DFT results

compound; space group; case; method; remark; result
InAg2Au; I-4m2, #119; (100) slab, 8.3 Å thick; HSE06 hybrid DFT; doubtful: it includes the strain energy of another functional's geometry; specific surface energy 0.81 J m⁻²
SnCoF6; R-3, #148; (10-10) slab, 4.5 Å thick; HSE06 hybrid DFT; -; conduction band minimum below the vacuum level 6.01 eV
Zn2CdMgO4; P2/m, #10; indium replacing cadmium, 1 out of 4; r2SCAN meta-GGA; -; "calculated widest band gap in the vicinity of the Fermi level 1.142 eV; calculated occupied-unoccupied gap 0.000 eV"
NiCoGe4; Fmmm, #69; -; r²SCAN+rVV10; -; near-Fermi-level density of states (DOS, window half-width ≈ 0.4 eV) 0.358 states/eV per atom
MnAg3P2O8; P-1, #2; neutral native oxygen interstitial, 42-atom simulation cell, with respect to the elemental phases; r²SCAN+rVV10; doubtful: it includes the strain energy of another functional's geometry; E_f 1.59 eV
InAgCa2; -; (100)-oriented film, ~10 Å slab cut parallel to {110} of the cubic parent structure, with Ba occupying the outermost Ca sites; vdW-DF2; -; near-Fermi-level density of states (DOS, window half-width ≈ 0.2 eV) 0.728 states/eV per atom
Au4Sn3; I-43d; Bi substituting for Sn, 1 in 12; r2SCAN meta-GGA; -; "mean distance between the dopant and its 8 nearest neighbours 3.097 Å; volume change per atom 0.993 %"
AlRu4TiHf2; Pmmm, #47; -; DFT-LDA; -; calculated bandgap energy 0.00 eV
In2Ir; I4/mcm, #140; (101) slab, 8.5 Å thick; r²SCAN+rVV10; -; specific surface energy 1.13 J m⁻²
Sn5Ge7; P2, #3; -; r²SCAN+D3(BJ); -; near-Fermi-level density of states (DOS, window half-width ≈ 0.4 eV) 0.053 states/eV per atom
NbZr4CN4; R3m, #160; -; DFT (PBEsol); doubtful: it relaxed to a cell whose proportions differ from the given one's by over 8%; near-Fermi-level density of states (DOS, window half-width ≈ 0.4 eV) 0.347 states/eV per atom
Rh3Ti2Mg; P4/mmm, #123; neutral vacant magnesium site, 24-atom simulation cell, with respect to the elemental phases; DFT (PBEsol); -; E_f 2.33 eV